Calculated properties

Formula & Theory & Remark & Formation energy (against CH4(g), NH3(g), SiH4(g) and H2(g)) [eV] \\
\hline
SiH$_2$N(C(CH$_3$)(NCH(CH$_3$)$_2$))(CH(CH$_3$)$_2$) adsorbed on the Cu(111) surface & rev-vdW-DF2 & this method missed its lab check & 5.24 \\